According to HSE06 + SOC, conduction electrons in BaLa2Ti3O10 in Cmcm, orthorhombic has a Seebeck coefficient at 600 K and a carrier concentration of 1e+18 cm⁻³ of -534 uV/K, a Seebeck coefficient at 600 K and a carrier concentration of 1e+19 cm⁻³ of -336 uV/K and a Seebeck coefficient at 600 K and a carrier concentration of 1e+20 cm⁻³ of -141 uV/K. According to HSE06 + SOC, electrons in Na3VOS3 in Cmc21 has a Seebeck coefficient at 600 K and a carrier concentration of 1e+18 cm⁻³ of -752 uV/K, a Seebeck coefficient at 600 K and a carrier concentration of 1e+19 cm⁻³ of -554 uV/K, a Seebeck coefficient at 600 K and a carrier concentration of 1e+20 cm⁻³ of -356 uV/K and a Seebeck coefficient at 600 K and a carrier concentration of 1e+21 cm⁻³ of -161 uV/K. According to HSE06 + SOC, holes in W2MoTe4Se2 in P3m1 has a Seebeck coefficient at 600 K and a carrier concentration of 1e+18 cm⁻³ of 78 uV/K, a Seebeck coefficient at 600 K and a carrier concentration of 1e+19 cm⁻³ of 267 uV/K, a Seebeck coefficient at 600 K and a carrier concentration of 1e+20 cm⁻³ of 95 uV/K and a Seebeck coefficient at 600 K and a carrier concentration of 1e+21 cm⁻³ of 54 uV/K. According to r²SCAN + SOC, hole-type charge carriers in SrBi2O4 in C2/m, monoclinic has a Seebeck coefficient at 600 K and a carrier concentration of 1e+18 cm⁻³ of 755 uV/K, a Seebeck coefficient at 600 K and a carrier concentration of 1e+19 cm⁻³ of 556 uV/K, a Seebeck coefficient at 600 K and a carrier concentration of 1e+20 cm⁻³ of 358 uV/K and a Seebeck coefficient at 600 K and a carrier concentration of 1e+21 cm⁻³ of 162 uV/K. At the HSE06 + SOC level, holes in Sn5TeSe4 in C2/m shows a Seebeck coefficient at 600 K and a carrier concentration of 1e+18 cm⁻³ of -3 uV/K, a Seebeck coefficient at 600 K and a carrier concentration of 1e+19 cm⁻³ of 116 uV/K, a Seebeck coefficient at 600 K and a carrier concentration of 1e+20 cm⁻³ of 119 uV/K and a Seebeck coefficient at 600 K and a carrier concentration of 1e+21 cm⁻³ of 66 uV/K. At the HSE06 + SOC level, conduction electrons in BaZnSi3O8 in P-1, triclinic shows a Seebeck coefficient at 600 K and a carrier concentration of 1e+18 cm⁻³ of -487 uV/K, a Seebeck coefficient at 600 K and a carrier concentration of 1e+19 cm⁻³ of -292 uV/K and a Seebeck coefficient at 600 K and a carrier concentration of 1e+20 cm⁻³ of -119 uV/K. According to HSE06 + SOC, hole-type charge carriers in MgZn3S4 in Pm, monoclinic has a Seebeck coefficient at 600 K and a carrier concentration of 1e+18 cm⁻³ of 682 uV/K, a Seebeck coefficient at 600 K and a carrier concentration of 1e+19 cm⁻³ of 484 uV/K, a Seebeck coefficient at 600 K and a carrier concentration of 1e+20 cm⁻³ of 292 uV/K and a Seebeck coefficient at 600 K and a carrier concentration of 1e+21 cm⁻³ of 128 uV/K. At the HSE06 + SOC level, hole-type charge carriers in epsilon-bismuth(III) oxide shows a Seebeck coefficient at 600 K and a carrier concentration of 1e+18 cm⁻³ of 651 uV/K, a Seebeck coefficient at 600 K and a carrier concentration of 1e+19 cm⁻³ of 454 uV/K, a Seebeck coefficient at 600 K and a carrier concentration of 1e+20 cm⁻³ of 265 uV/K and a Seebeck coefficient at 600 K and a carrier concentration of 1e+21 cm⁻³ of 126 uV/K. According to r²SCAN + SOC, holes in AgZn2InTe4 in I-42m (remark: The undoped crystal's own electrons and holes change the coefficient by 10 μV/K or more up to 10¹⁸ per cm³ at 900 K, and the second set's often at heavier doping and lower temperature too. Those values hang on the gap, and on giving electrons and holes the same relaxation time. r2SCAN usually makes a gap too narrow. HSE06 gives these bands a gap of 1.28 eV) has a Seebeck coefficient at 600 K and a carrier concentration of 1e+18 cm⁻³ of 551 uV/K, a Seebeck coefficient at 600 K and a carrier concentration of 1e+19 cm⁻³ of 357 uV/K, a Seebeck coefficient at 600 K and a carrier concentration of 1e+20 cm⁻³ of 180 uV/K and a Seebeck coefficient at 600 K and a carrier concentration of 1e+21 cm⁻³ of 64 uV/K. At the HSE06 + SOC level, hole-type charge carriers in LaZn2PN4 in I-42m, tetragonal shows a Seebeck coefficient at 600 K and a carrier concentration of 1e+18 cm⁻³ of 696 uV/K, a Seebeck coefficient at 600 K and a carrier concentration of 1e+19 cm⁻³ of 499 uV/K, a Seebeck coefficient at 600 K and a carrier concentration of 1e+20 cm⁻³ of 312 uV/K and a Seebeck coefficient at 600 K and a carrier concentration of 1e+21 cm⁻³ of 168 uV/K. According to HSE06 + SOC, hole-type charge carriers in MgZn2TeO6 in C2/c, monoclinic has a Seebeck coefficient at 600 K and a carrier concentration of 1e+18 cm⁻³ of 827 uV/K, a Seebeck coefficient at 600 K and a carrier concentration of 1e+19 cm⁻³ of 629 uV/K, a Seebeck coefficient at 600 K and a carrier concentration of 1e+20 cm⁻³ of 431 uV/K and a Seebeck coefficient at 600 K and a carrier concentration of 1e+21 cm⁻³ of 232 uV/K. According to HSE06 + SOC, hole-type charge carriers in Sr3SiO5 (tristrontium silicate) in I4/mcm, tetragonal has a Seebeck coefficient at 600 K and a carrier concentration of 1e+18 cm⁻³ of 828 uV/K, a Seebeck coefficient at 600 K and a carrier concentration of 1e+19 cm⁻³ of 630 uV/K, a Seebeck coefficient at 600 K and a carrier concentration of 1e+20 cm⁻³ of 431 uV/K and a Seebeck coefficient at 600 K and a carrier concentration of 1e+21 cm⁻³ of 233 uV/K. At the r²SCAN + SOC level, hole-type charge carriers in chalcopyrite-ordered Ga2SbAs (remark: The undoped crystal's own electrons and holes change the coefficient by 10 μV/K or more up to 10¹⁸ per cm³ at 900 K, and the second set's often at heavier doping and lower temperature too. Those values hang on the gap, and on giving electrons and holes the same relaxation time. r2SCAN usually makes a gap too narrow. HSE06 gives these bands a gap of 0.97 eV) shows a Seebeck coefficient at 600 K and a carrier concentration of 1e+18 cm⁻³ of 511 uV/K, a Seebeck coefficient at 600 K and a carrier concentration of 1e+19 cm⁻³ of 320 uV/K, a Seebeck coefficient at 600 K and a carrier concentration of 1e+20 cm⁻³ of 152 uV/K and a Seebeck coefficient at 600 K and a carrier concentration of 1e+21 cm⁻³ of 61 uV/K. At the r²SCAN + SOC level, hole-type charge carriers in Sr3GaP3 in Cmce, orthorhombic (remark: The undoped crystal's own electrons and holes change the coefficient by 10 μV/K or more up to 10¹⁸ per cm³ at 900 K, and the second set's often at heavier doping and lower temperature too. Those values hang on the gap, and on giving electrons and holes the same relaxation time. r2SCAN usually makes a gap too narrow. HSE06 gives these bands a gap of 1.37 eV) shows a Seebeck coefficient at 600 K and a carrier concentration of 1e+18 cm⁻³ of 631 uV/K, a Seebeck coefficient at 600 K and a carrier concentration of 1e+19 cm⁻³ of 434 uV/K, a Seebeck coefficient at 600 K and a carrier concentration of 1e+20 cm⁻³ of 251 uV/K and a Seebeck coefficient at 600 K and a carrier concentration of 1e+21 cm⁻³ of 111 uV/K. At the HSE06 + SOC level, electrons in Sr2MoO5 in P1 shows a Seebeck coefficient at 600 K and a carrier concentration of 1e+18 cm⁻³ of -776 uV/K, a Seebeck coefficient at 600 K and a carrier concentration of 1e+19 cm⁻³ of -578 uV/K, a Seebeck coefficient at 600 K and a carrier concentration of 1e+20 cm⁻³ of -380 uV/K and a Seebeck coefficient at 600 K and a carrier concentration of 1e+21 cm⁻³ of -186 uV/K. At the HSE06 + SOC level, hole-type charge carriers in zinc-blende ZnO shows a Seebeck coefficient at 600 K and a carrier concentration of 1e+18 cm⁻³ of 756 uV/K, a Seebeck coefficient at 600 K and a carrier concentration of 1e+19 cm⁻³ of 558 uV/K, a Seebeck coefficient at 600 K and a carrier concentration of 1e+20 cm⁻³ of 360 uV/K and a Seebeck coefficient at 600 K and a carrier concentration of 1e+21 cm⁻³ of 174 uV/K. According to HSE06 + SOC, hole-type charge carriers in Ag2SiTe2Se in Cmc21, orthorhombic has a Seebeck coefficient at 600 K and a carrier concentration of 1e+18 cm⁻³ of 596 uV/K, a Seebeck coefficient at 600 K and a carrier concentration of 1e+19 cm⁻³ of 399 uV/K, a Seebeck coefficient at 600 K and a carrier concentration of 1e+20 cm⁻³ of 212 uV/K and a Seebeck coefficient at 600 K and a carrier concentration of 1e+21 cm⁻³ of 83 uV/K. At the r²SCAN + SOC level, hole-type charge carriers in Rb2GeSi3O9 in P63/m, hexagonal shows a Seebeck coefficient at 600 K and a carrier concentration of 1e+18 cm⁻³ of 768 uV/K, a Seebeck coefficient at 600 K and a carrier concentration of 1e+19 cm⁻³ of 570 uV/K, a Seebeck coefficient at 600 K and a carrier concentration of 1e+20 cm⁻³ of 372 uV/K and a Seebeck coefficient at 600 K and a carrier concentration of 1e+21 cm⁻³ of 177 uV/K. According to HSE06 + SOC, hole-type charge carriers in hexagonal rubidium antimonide has a Seebeck coefficient at 600 K and a carrier concentration of 1e+18 cm⁻³ of -164 uV/K, a Seebeck coefficient at 600 K and a carrier concentration of 1e+19 cm⁻³ of 562 uV/K, a Seebeck coefficient at 600 K and a carrier concentration of 1e+20 cm⁻³ of 401 uV/K and a Seebeck coefficient at 600 K and a carrier concentration of 1e+21 cm⁻³ of 200 uV/K. According to HSE06 + SOC, holes in Ba8SrB6N12 in Pm-3m has a Seebeck coefficient at 600 K and a carrier concentration of 1e+18 cm⁻³ of 734 uV/K, a Seebeck coefficient at 600 K and a carrier concentration of 1e+19 cm⁻³ of 536 uV/K, a Seebeck coefficient at 600 K and a carrier concentration of 1e+20 cm⁻³ of 340 uV/K and a Seebeck coefficient at 600 K and a carrier concentration of 1e+21 cm⁻³ of 162 uV/K. According to HSE06 + SOC, hole-type charge carriers in IrBr3 (iridium(III) bromide) in C2/m, monoclinic has a Seebeck coefficient at 600 K and a carrier concentration of 1e+18 cm⁻³ of 771 uV/K, a Seebeck coefficient at 600 K and a carrier concentration of 1e+19 cm⁻³ of 573 uV/K, a Seebeck coefficient at 600 K and a carrier concentration of 1e+20 cm⁻³ of 375 uV/K and a Seebeck coefficient at 600 K and a carrier concentration of 1e+21 cm⁻³ of 179 uV/K. At the HSE06 + SOC level, hole-type charge carriers in HfOS (hafnium oxysulfide) in P213, cubic shows a Seebeck coefficient at 600 K and a carrier concentration of 1e+18 cm⁻³ of 639 uV/K, a Seebeck coefficient at 600 K and a carrier concentration of 1e+19 cm⁻³ of 442 uV/K, a Seebeck coefficient at 600 K and a carrier concentration of 1e+20 cm⁻³ of 250 uV/K and a Seebeck coefficient at 600 K and a carrier concentration of 1e+21 cm⁻³ of 104 uV/K. At the r²SCAN + SOC level, electrons in Sb2S3 in P21/m (remark: The undoped crystal's own electrons and holes change the coefficient by 10 μV/K or more up to 10¹⁸ per cm³ at 900 K, and the second set's often at heavier doping and lower temperature too. Those values hang on the gap, and on giving electrons and holes the same relaxation time. r2SCAN usually makes a gap too narrow. HSE06 gives these bands a gap of 1.41 eV) shows a Seebeck coefficient at 600 K and a carrier concentration of 1e+18 cm⁻³ of -600 uV/K, a Seebeck coefficient at 600 K and a carrier concentration of 1e+19 cm⁻³ of -403 uV/K, a Seebeck coefficient at 600 K and a carrier concentration of 1e+20 cm⁻³ of -216 uV/K and a Seebeck coefficient at 600 K and a carrier concentration of 1e+21 cm⁻³ of -77 uV/K. According to HSE06 + SOC, holes in CaAg4F6 in P1 (remark: The holes are so heavy that they may hop rather than move in bands, which the calculation assumes) has a Seebeck coefficient at 600 K and a carrier concentration of 1e+18 cm⁻³ of 815 uV/K, a Seebeck coefficient at 600 K and a carrier concentration of 1e+19 cm⁻³ of 617 uV/K, a Seebeck coefficient at 600 K and a carrier concentration of 1e+20 cm⁻³ of 418 uV/K and a Seebeck coefficient at 600 K and a carrier concentration of 1e+21 cm⁻³ of 218 uV/K.